First-principles data

With r2SCAN, we obtain for W2TiB4 (space group Pmma) an enthalpy of formation of -0.69 eV per atom.
Calculations on scandium monosilicide (space group Pnma) with r2SCAN yield an enthalpy of formation of -0.86 eV per atom.
Calculations on LaRhSn (space group P-62m) with r2SCAN yield an enthalpy of formation of -0.94 eV per atom.
Calculations on Zn3CaSrSe5 (space group P213) with r²SCAN+rVV10 yield an enthalpy of formation of -1.23 eV per atom.
Calculations on elemental tantalum (space group I-43m) with r2SCAN yield an enthalpy of formation of 0.09 eV per atom.
Calculations on Co2AgSe4 (space group C2/m) with r²SCAN+rVV10 yield an enthalpy of formation of -0.27 eV per atom.
When LaH2 (Fm-3m) is measured, the formation enthalpy is -48.3 kcal/mol (298 K). Calculations on cubic lanthanum dihydride with r2SCAN yield an enthalpy of formation of -0.74 eV per atom.
Calculations on Al3PS3 (space group Pmn21) with r²SCAN+rVV10 yield an enthalpy of formation of -1.08 eV per atom.
With r²SCAN+rVV10, we obtain for metallic silver (space group Cm) (spin polarisation off) an enthalpy of formation of 0.06 eV per atom.
With r2SCAN, we obtain for Zn11Li13N12 (space group Pmm2) an enthalpy of formation of -0.38 eV per atom.
Calculations on Al6Mg9Na8SiP16 (space group P1) with HSEsol yield an enthalpy of formation of -0.70 eV per atom.
Calculations on MgPS3F (space group R-3) with r²SCAN+rVV10 yield an enthalpy of formation of -1.21 eV per atom.
With r2SCAN, we obtain for NASICON-type NaSn2P3O12 (space group R-3) an enthalpy of formation of -2.27 eV per atom.
Calculations on Al2SiS2 (space group P-3m1) with r²SCAN+D4 yield an enthalpy of formation of -0.80 eV per atom.
With r2SCAN, we obtain for Ba2Sc2B4O11 (space group P-1) an enthalpy of formation of -3.15 eV per atom.
Calculations on rhombohedral Fe17Y2 (space group R-3m) with r2SCAN yield an enthalpy of formation of 0.00 eV per atom.
With r²SCAN+U, we obtain for La7Ni8AuO32 (space group P1) an enthalpy of formation of -1.67 eV per atom.
In the lab, Ba3(PO4)2 (R-3m) shows a formation enthalpy of -998 kcal/mol (298 K). Calculations on tribasic barium phosphate (space group R-3m) with r2SCAN yield an enthalpy of formation of -3.15 eV per atom.
Calculations on Co7Ti4Si6 (space group Im-3m) with r2SCAN yield an enthalpy of formation of -0.66 eV per atom.
With r²SCAN+rVV10, we obtain for CrAlS3 (space group Cmc21) an enthalpy of formation of -1.15 eV per atom.
With r2SCAN, we obtain for ordered CdTe0.75S0.25 (space group I-42m) an enthalpy of formation of -0.61 eV per atom.
Calculations on BaZn3Se4 (space group P3121) with r²SCAN+rVV10 yield an enthalpy of formation of -1.18 eV per atom.
Calculations on silver metagermanate (space group I4/m) with r2SCAN yield an enthalpy of formation of -0.92 eV per atom.
Calculations on Ti12Zr5PtPb18O54 (space group Pm) with r2SCAN yield an enthalpy of formation of -2.49 eV per atom.